Ba₃CrTi₂O₉ (space group C2/m, #12)
functional: r2SCAN+U
Pugh's ratio B/G: 1.50
v_l: 7.29 km/s
shear sound velocity: 4.33 km/s
mean sound speed: 4.80 km/s
characteristic Debye temperature Θ: 614 K
amorphous limit of the lattice thermal conductivity: 1.6 W m-1 K-1